When Mg2Ta8V3Be36C30 (#123) is calculated with r2SCAN, the energy of formation is -0.34 eV/atom.
When ScSiBi4 (#12) is calculated with r2SCAN+rVV10, the energy of formation is -0.18 eV/atom.
We ran r2SCAN on SrSn2O5 (#55) and found that its energy of formation is -2.23 eV/atom.
When NaHgSb (P63mc) is calculated with r2SCAN, the energy of formation is -0.35 eV/atom.